Tl4ZrTe4 (space group C2/m), (110) surface, 4.0 Å film | LDA (remark: doubtful: it includes the strain energy of another functional's geometry) | surface energy: 0.45 J m-2
CaSc2In3 (space group P4/mmm) | r2SCAN | unit-cell parameter a: 3.638 Å | lattice constant c: 10.96 Å
trigonal ScHf3Al8 (space group P3m1, No. 156), point defect Si_Al (site 3 of 4), 1-in-24 replacement | MACE-MPA-0 (machine-learned potential) | substitution energy: 0.15 eV
β1-trinickel silicide, point defect Ti_Ni, 1-in-24 replacement | PBEsol | substitution energy: 0.16 eV